First-principles data

a learned potential, which relaxed it where DFT didn't gives LiHfRuSn [F-43m] a MLIP-relaxed volume of 16.40 Å³ per atom, a formation energy (MLIP relaxation, no DFT) of -0.508 eV atom⁻¹ and an energy relative to competing phases after MLIP-only relaxation of 100 meV per atom.
a learned potential, which relaxed it where DFT didn't gives Cu4CdSeI4 [I-4m2, tetragonal] a MLIP-relaxed volume of 26.95 Å³ per atom, a formation energy (MLIP relaxation, no DFT) of -0.370 eV atom⁻¹ and an energy relative to competing phases after MLIP-only relaxation of 25 meV per atom.
a learned potential, which relaxed it where DFT didn't gives LaRhO2 [P4/mmm, tetragonal] a MLIP-relaxed volume of 13.65 Å³ per atom, a formation energy (MLIP relaxation, no DFT) of -2.239 eV atom⁻¹ and an energy relative to competing phases after MLIP-only relaxation of 334 meV per atom.
a learned potential, which relaxed it where DFT didn't gives CaLa2Si2Te2 [R-3m] a MLIP-relaxed volume of 27.34 Å³ per atom, a formation energy (MLIP relaxation, no DFT) of -1.367 eV atom⁻¹ and an energy relative to competing phases after MLIP-only relaxation of 16 meV per atom.
a learned potential, which relaxed it where DFT didn't gives TiBeSi [P-62m, hexagonal] a MLIP-relaxed volume of 12.80 Å³ per atom, a formation energy (MLIP relaxation, no DFT) of -0.381 eV atom⁻¹ and an energy relative to competing phases after MLIP-only relaxation of 147 meV per atom.
a learned potential, which relaxed it where DFT didn't gives TaHgTlTe [P4/nmm] a MLIP-relaxed volume of 24.18 Å³ per atom, a formation energy (MLIP relaxation, no DFT) of -0.092 eV atom⁻¹ and an energy relative to competing phases after MLIP-only relaxation of 116 meV per atom.
a learned potential, which relaxed it where DFT didn't predicts that Hf3Te [P4/mmm] has a MLIP-relaxed volume of 21.58 Å³ per atom, a formation energy (MLIP relaxation, no DFT) of -0.352 eV atom⁻¹ and an energy relative to competing phases after MLIP-only relaxation of 110 meV per atom.
a learned potential, which relaxed it where DFT didn't gives BaAg3Bi2 [P6/mmm, hexagonal] a MLIP-relaxed volume of 27.08 Å³ per atom, a formation energy (MLIP relaxation, no DFT) of -0.142 eV atom⁻¹ and an energy relative to competing phases after MLIP-only relaxation of 254 meV per atom.
the learned potential PET-MAD, at its own relaxed structure and not DFT's gives KNa4LiBi2 [R-3m, rhombohedral] a MLIP-relaxed volume of 28.24 Å³ per atom, a formation energy (MLIP relaxation, no DFT) of -0.483 eV atom⁻¹ and an energy relative to competing phases after MLIP-only relaxation of 67 meV per atom.
a learned potential, which relaxed it where DFT didn't gives LuTiN2 [R-3m, rhombohedral] a MLIP-relaxed volume of 11.13 Å³ per atom, a formation energy (MLIP relaxation, no DFT) of -1.823 eV atom⁻¹ and an energy relative to competing phases after MLIP-only relaxation of 98 meV per atom.
a learned potential, which relaxed it where DFT didn't gives Rb2AgPO4 [Cmc21, orthorhombic] a MLIP-relaxed volume of 17.27 Å³ per atom, a formation energy (MLIP relaxation, no DFT) of -2.060 eV atom⁻¹ and an energy relative to competing phases after MLIP-only relaxation of 20 meV per atom.
a learned potential, which relaxed it where DFT didn't gives CaIn6N [P4/nmm, tetragonal] a MLIP-relaxed volume of 22.88 Å³ per atom, a formation energy (MLIP relaxation, no DFT) of -0.202 eV atom⁻¹ and an energy relative to competing phases after MLIP-only relaxation of 48 meV per atom.
the learned potential PET-OMATPES, at its own relaxed structure and not DFT's predicts that LaNiPb3 [I4mm, tetragonal] has a MLIP-relaxed volume of 26.61 Å³ per atom, a formation energy (MLIP relaxation, no DFT) of -0.340 eV atom⁻¹ and an energy relative to competing phases after MLIP-only relaxation of 112 meV per atom.
a learned potential, which relaxed it where DFT didn't gives KSb2 [Fd-3m, cubic] a MLIP-relaxed volume of 31.30 Å³ per atom, a formation energy (MLIP relaxation, no DFT) of -0.288 eV atom⁻¹ and an energy relative to competing phases after MLIP-only relaxation of 52 meV per atom.
a learned potential, which relaxed it where DFT didn't predicts that Ti2RhBe3 [R-3m, rhombohedral] has a MLIP-relaxed volume of 11.94 Å³ per atom, a formation energy (MLIP relaxation, no DFT) of -0.365 eV atom⁻¹ and an energy relative to competing phases after MLIP-only relaxation of 84 meV per atom.
a learned potential, which relaxed it where DFT didn't predicts that Sr3Hg11Te2 [R-3m] has a MLIP-relaxed volume of 27.26 Å³ per atom, a formation energy (MLIP relaxation, no DFT) of -0.605 eV atom⁻¹ and an energy relative to competing phases after MLIP-only relaxation of 45 meV per atom.
a learned potential, which relaxed it where DFT didn't gives NaInTi2O2 [P-6m2, hexagonal] a MLIP-relaxed volume of 13.39 Å³ per atom, a formation energy (MLIP relaxation, no DFT) of -1.815 eV atom⁻¹ and an energy relative to competing phases after MLIP-only relaxation of 83 meV per atom.
a learned potential, which relaxed it where DFT didn't gives Y4RuTe3 [I4/mmm, tetragonal] a MLIP-relaxed volume of 27.90 Å³ per atom, a formation energy (MLIP relaxation, no DFT) of -1.129 eV atom⁻¹ and an energy relative to competing phases after MLIP-only relaxation of 134 meV per atom.
a learned potential, which relaxed it where DFT didn't predicts that Hf2Zr2TcH [I-4m2, tetragonal] has a MLIP-relaxed volume of 17.72 Å³ per atom, a formation energy (MLIP relaxation, no DFT) of -0.256 eV atom⁻¹ and an energy relative to competing phases after MLIP-only relaxation of 65 meV per atom.
the learned potential PET-MAD, at its own relaxed structure and not DFT's predicts that CaBiO3 [R-3, rhombohedral] has a MLIP-relaxed volume of 14.96 Å³ per atom, a formation energy (MLIP relaxation, no DFT) of -1.976 eV atom⁻¹ and an energy relative to competing phases after MLIP-only relaxation of 40 meV per atom.
a learned potential, which relaxed it where DFT didn't gives LuBe5 [P6/mmm] a MLIP-relaxed volume of 11.02 Å³ per atom, a formation energy (MLIP relaxation, no DFT) of -0.153 eV atom⁻¹ and an energy relative to competing phases after MLIP-only relaxation of 8 meV per atom.
a learned potential, which relaxed it where DFT didn't predicts that LiRu2B2 [P4/mbm, tetragonal] has a MLIP-relaxed volume of 9.48 Å³ per atom, a formation energy (MLIP relaxation, no DFT) of -0.321 eV atom⁻¹ and an energy relative to competing phases after MLIP-only relaxation of -51 meV per atom.
a learned potential, which relaxed it where DFT didn't gives CaTi2SiN2 [P-6m2] a MLIP-relaxed volume of 12.84 Å³ per atom, a formation energy (MLIP relaxation, no DFT) of -1.125 eV atom⁻¹ and an energy relative to competing phases after MLIP-only relaxation of 251 meV per atom.
a learned potential, which relaxed it where DFT didn't gives MgZnMo3N5 [P-6m2, hexagonal] a MLIP-relaxed volume of 9.70 Å³ per atom, a formation energy (MLIP relaxation, no DFT) of -0.581 eV atom⁻¹ and an energy relative to competing phases after MLIP-only relaxation of 29 meV per atom.
a learned potential, which relaxed it where DFT didn't predicts that SrCoBeP2 [I-4m2, tetragonal] has a MLIP-relaxed volume of 16.24 Å³ per atom, a formation energy (MLIP relaxation, no DFT) of -0.750 eV atom⁻¹ and an energy relative to competing phases after MLIP-only relaxation of 107 meV per atom.
a learned potential, which relaxed it where DFT didn't gives LuZn2Ga2 [I4/mmm, tetragonal] a MLIP-relaxed volume of 17.54 Å³ per atom, a formation energy (MLIP relaxation, no DFT) of -0.354 eV atom⁻¹ and an energy relative to competing phases after MLIP-only relaxation of 58 meV per atom.
a learned potential, which relaxed it where DFT didn't gives Cs3Tl5 [P4/mmm] a MLIP-relaxed volume of 43.00 Å³ per atom, a formation energy (MLIP relaxation, no DFT) of -0.115 eV atom⁻¹ and an energy relative to competing phases after MLIP-only relaxation of 63 meV per atom.
a learned potential, which relaxed it where DFT didn't predicts that La2Lu5Pd2Ag2 [I4/mmm, tetragonal] has a MLIP-relaxed volume of 24.39 Å³ per atom, a formation energy (MLIP relaxation, no DFT) of -0.441 eV atom⁻¹ and an energy relative to competing phases after MLIP-only relaxation of 28 meV per atom.
a learned potential, which relaxed it where DFT didn't predicts that K2Pb2Te3 [I213] has a MLIP-relaxed volume of 34.96 Å³ per atom, a formation energy (MLIP relaxation, no DFT) of -0.688 eV atom⁻¹ and an energy relative to competing phases after MLIP-only relaxation of 20 meV per atom.
a learned potential, which relaxed it where DFT didn't predicts that K2Zr2P2O [I4/mmm, tetragonal] has a MLIP-relaxed volume of 22.12 Å³ per atom, a formation energy (MLIP relaxation, no DFT) of -1.440 eV atom⁻¹ and an energy relative to competing phases after MLIP-only relaxation of 132 meV per atom.
a learned potential, which relaxed it where DFT didn't predicts that Ti3NiB4 [Pmmm, orthorhombic] has a MLIP-relaxed volume of 9.71 Å³ per atom, a formation energy (MLIP relaxation, no DFT) of -0.850 eV atom⁻¹ and an energy relative to competing phases after MLIP-only relaxation of 24 meV per atom.
a learned potential, which relaxed it where DFT didn't gives ScZrBTe [R3m, rhombohedral] a MLIP-relaxed volume of 19.34 Å³ per atom, a formation energy (MLIP relaxation, no DFT) of -0.814 eV atom⁻¹ and an energy relative to competing phases after MLIP-only relaxation of 248 meV per atom.